Formula & Symmetry & Method & Result \\
\hline
BiSnSbO6 & P-31c & r²SCAN & electron DOS mass mde 0.48 m₀; effective DOS Nc (T = 300 K) 8.3e+18 per cm³; energy separation between the two lowest conduction bands 0.89 eV; mh* 0.69 m₀; m*_DOS,h 1.1 m₀; effective density of states in the valence band at 300 K 2.8e+19 per cm³ \\
PuNp2K2S6 & No. 12 & r²SCAN+rVV10 & formation energy -1.9 eV atom⁻¹ \\
Cd2HgCs3Br9 & No. 164 & r²SCAN+rVV10 & avg. Bader charge (Cs) 0.87 e; avg. Bader charge (Hg) 0.80 e; avg. Bader charge (Cd) 1.10 e; avg. Bader charge (Br) -0.62 e \\
C18H4CuF10N2O4 & P-1 & r²SCAN+rVV10 & B/G ratio 2.59; longitudinal acoustic velocity 3.29 km s⁻¹; transverse acoustic velocity 1.66 km s⁻¹; average sound velocity 1.86 km s⁻¹; T_Debye 247 K; minimum lattice thermal conductivity 0.73 W m-1 K-1 \\
BiSrNaSe3 & No. 11 & HSE06 & calculated lowest direct bandgap 2.35 eV; calculated SOC-corrected band gap 1.63 eV; calculated minimum vertical band gap in the presence of SOC 1.76 eV \\
LuCsP2O7 & No. 14 & r²SCAN & B/G ratio 1.50; longitudinal acoustic velocity 4.36 km s⁻¹; transverse acoustic velocity 2.59 km s⁻¹; average sound velocity 2.87 km s⁻¹; T_Debye 337 K; minimum lattice thermal conductivity 0.83 W m-1 K-1 \\
La2Ni4AuAs3 & P-4m2 & r²SCAN & avg. Bader charge (La) 1.59 e; avg. Bader charge (Ni) -0.10 e; avg. Bader charge (Au) -0.66 e; avg. Bader charge (As) -0.70 e \\
La2W3Si4 & P21/c & r²SCAN & Im ε_inter at ħω = 0.5 eV 69; Im ε_inter at ħω = 0.75 eV 41; Im ε_inter at ħω = 1 eV 34; Im ε_inter at ħω = 1.25 eV 27; Im ε_inter at ħω = 1.5 eV 22; Im ε_inter at ħω = 2 eV 19 \\